cyclo[C(CCH)CCHCHCH](ads) on CoAl(110), Al/Co-terminated
functional: rev-vdW-DF2
nearest surface Co distance from adsorbate C: 1.94 Å
nearest surface Al distance from adsorbate C: 2.08 Å
d_max(C-C) within the adsorbate: 1.49 Å

adsorbed CH3NHCHCH2 on Co(0001)
functional: rev-vdW-DF2
nearest surface Co distance from adsorbate C: 1.99 Å
nearest surface Co distance from adsorbate N: 2.08 Å
length of the C–H bond in the adsorbed state: 1.14 Å
intramolecular C–C bond length of the adsorbed species: 1.45 Å
longest carbon-nitrogen bond length in the adsorbate: 1.48 Å